Computed values

When one impact of a neutral 25 eV Xe atom on fluorinated monoclinic HfO2(-111) with 18.3 × 10¹⁴ F atoms/cm² (perpendicular incidence, target point 0.1 Å from the highest Hf, line 0.54 Å from F lying 1.8 Å above the top and 0.10 Å from Hf lying at the top, substrate at 0 K, depth zero at the host's highest atom and negative above it) is calculated with r2SCAN molecular dynamics (remark: the total energy wasn't well conserved; one trajectory, not a mean), the E_kin of the projectile at 1.3 fs is 25.01 eV, the E_kin of the projectile at 11.6 fs is 24.93 eV, the E_kin of the projectile at 22.3 fs is 24.02 eV, the E_kin of the projectile at 33.2 fs is 19.59 eV, the E_kin of the projectile at 47.1 fs is 12.77 eV and the E_kin of the projectile at 63.7 fs is 8.76 eV.